formula & space group & case & method & result \\
\hline
Mg2La2Ag3AuGa2 & C2 & - & DFT-PBEsol & frequency of the lowest Γ-point optical mode (negative values denote imaginary frequencies) 26.31 cm-1 \\
Cs$_2$La$_2$SSe$_3$ & P3m1 & - & OFR2 & cell volume per atom 34.0 Å³ per atom \\
MnO & Cmc2$_1$ & ε$_{biax}$ = -3% in the (001) plane & PBEsol+SOC & magnetic moment per atom 0.00 μB per atom \\
OsP$_4$Ru & P2/m & lattice parameters set to OsRuAs$_4$ values & PBEsol+DMFT & largest screened d-shell local moment in the paramagnetic phase 0.000 μ_B; maximum equal-time d-shell moment 1.438 μ_B \\